Simulation summary

individual Cu atom on the (110) surface of W; RPBE (remark: the same calculation in r2SCAN+rVV10 missed its lab check on barriers); activation energy for adatom hopping along the easiest direction: 0.258 eV
Cu on Ta(110)-supported pseudomorphic bilayer W (one adatom); r2SCAN+rVV10 (remark: not checked against measurements; the added element's arrangement is assumed); activation energy for adatom hopping along the easiest direction: 0.370 eV
single Mo adatom on Ru(0001) covered by one pseudomorphic Cu layer; RPBE (remark: not checked against measurements; the adatom is metastable, as it's lower once it enters or rearranges the surface; it may sink or react before it hops; it's partly embedded in the top layer; the added element's arrangement is assumed); activation energy for adatom hopping along the easiest direction: 0.762 eV
single W adatom on Mo(110) covered by one pseudomorphic Ag layer; RPBE (remark: not checked against measurements; the clean slab's structure differs between functionals; the added element's arrangement is assumed); activation energy for adatom hopping along the easiest direction: 0.249 eV; activation barrier for atomic exchange between the adatom and the surface layer: 0.401 eV
lone Cu adatom on an Au-doped Cu(111) surface (1/4 of top-layer sites substituted); RPBE (remark: not checked against measurements; the added element's arrangement is assumed); activation energy for adatom hopping along the easiest direction: 0.209 eV
individual Bi atom on the (111) surface of Ir; PBEsol (remark: the same calculation in r2SCAN+rVV10 missed its lab check on barriers); activation energy for adatom hopping along the easiest direction: 0.242 eV
single Ru atom adsorbed on the Rh(111) surface at 1/4 ML C coverage; PBEsol (remark: not checked against measurements; the search for paths was incomplete; the adatom is metastable, as it's lower once it enters or rearranges the surface; the added element's arrangement is assumed); activation energy for adatom hopping along the easiest direction: 1.915 eV
single Ru adatom on monolayer MoS2 under 1.5% of biaxial tension; HSE06//r2SCAN+rVV10 (remark: the same calculation in r2SCAN+rVV10 missed its lab check on barriers); activation energy for adatom hopping along the easiest direction: 0.810 eV